Simulation summary

At the ensemble Monte Carlo (on r2SCAN's valleys corrected by HSE06, with an input set by hand) level, Sr3Ga2P4 (strontium gallium phosphide) (C2/c) (bands: hse06, direction: fastest, kelvin: 600, field: 100, length: 50, height: 1.0) (remark: with an input chosen by hand, with couplings borrowed from higher states) shows a maximum drift velocity of electrons at 600 K of 0.626 10⁷ cm/s, a field at which electrons reach 90% of their maximum velocity at 600 K of 140 kV/cm, a fall of the electrons' velocity between the field of its maximum and twice that field at 600 K of 17 %, a drift velocity of electrons at 100 kV/cm and 600 K of 0.47 10⁷ cm/s, a mean energy of electrons at 100 kV/cm and 600 K of 0.124 eV and a mean velocity of electrons over their first 50 nm at 100 kV/cm and 600 K of 0.46 10⁷ cm/s. According to ensemble Monte Carlo (on r2SCAN's valleys corrected by HSE06), CaMg2As2 (calcium magnesium arsenide) (P-3m1) (remark: still rising where the simulation ends) has a maximum drift velocity of electrons at 600 K of 0.706 10⁷ cm/s. According to ensemble Monte Carlo (on r2SCAN's valleys corrected by HSE06, with an input set by hand), BaCa2P2 (barium calcium phosphide) (P-3m1) (bands: hse06, direction: fastest, kelvin: 600, field: 100, length: 50, screening: 0) (remark: with an input chosen by hand) has a maximum drift velocity of electrons at 600 K of 0.226 10⁷ cm/s, a field at which electrons reach 90% of their maximum velocity at 600 K of 17 kV/cm, a fall of the electrons' velocity between the field of its maximum and twice that field at 600 K of 5 %, a drift velocity of electrons at 100 kV/cm and 600 K of 0.21 10⁷ cm/s, a mean energy of electrons at 100 kV/cm and 600 K of 0.507 eV and a mean velocity of electrons over their first 50 nm at 100 kV/cm and 600 K of 0.53 10⁷ cm/s. According to Monte Carlo on r2SCAN's valleys, MgGeAs2 (I-42d) (bands: r2scan, direction: fastest, kelvin: 600, field: 100, length: 50) has a maximum drift velocity of electrons at 600 K of 0.394 10⁷ cm/s, a field at which electrons reach 90% of their maximum velocity at 600 K of 6.5 kV/cm, a fall of the electrons' velocity between the field of its maximum and twice that field at 600 K of 18 %, a drift velocity of electrons at 100 kV/cm and 600 K of 0.27 10⁷ cm/s, a mean energy of electrons at 100 kV/cm and 600 K of 0.351 eV and a mean velocity of electrons over their first 50 nm at 100 kV/cm and 600 K of 0.39 10⁷ cm/s. According to ensemble Monte Carlo (on r2SCAN's valleys corrected by HSE06), Rb4TiO4 (rubidium titanium oxide) (P-1) has a maximum drift velocity of electrons at 600 K of 0.937 10⁷ cm/s, a field at which electrons reach 90% of their maximum velocity at 600 K of 720 kV/cm, an electron mobility along the field by Monte Carlo at 600 K of 14 cm²/(V s), a mean energy of electrons at 100 kV/cm and 600 K of 0.088 eV, a mean velocity of electrons over their first 50 nm at 100 kV/cm and 600 K of 0.14 10⁷ cm/s and a drift velocity of electrons at 100 kV/cm and 600 K of 0.14 10⁷ cm/s. At the ensemble Monte Carlo (on r2SCAN's valleys corrected by HSE06, with an input set by hand) level, In3AlP4 (P-43m) (bands: hse06, direction: fastest, kelvin: 600, field: 100, length: 50, alpha: 0.38) (remark: with an input chosen by hand) shows a maximum drift velocity of electrons at 600 K of 1.05 10⁷ cm/s, a field at which electrons reach 90% of their maximum velocity at 600 K of 12 kV/cm, a field at the electrons' peak velocity at 600 K of 17 kV/cm, a fall of the electrons' velocity between the field of its maximum and twice that field at 600 K of 30 %, a drift velocity of electrons at 100 kV/cm and 600 K of 0.60 10⁷ cm/s and a mean energy of electrons at 100 kV/cm and 600 K of 0.563 eV. At the ensemble Monte Carlo (on r2SCAN's valleys corrected by HSE06, with an input set by hand) level, InAlP2 (indium aluminum phosphide) (P-4m2) (bands: hse06, direction: fastest, kelvin: 600, field: 100, length: 50, screening: 0.0141) (remark: with an input chosen by hand) shows a maximum drift velocity of electrons at 600 K of 0.73 10⁷ cm/s, a field at which electrons reach 90% of their maximum velocity at 600 K of 63 kV/cm, a fall of the electrons' velocity between the field of its maximum and twice that field at 600 K of 13 %, a drift velocity of electrons at 100 kV/cm and 600 K of 0.73 10⁷ cm/s, a mean energy of electrons at 100 kV/cm and 600 K of 0.228 eV and a mean velocity of electrons over their first 50 nm at 100 kV/cm and 600 K of 0.84 10⁷ cm/s.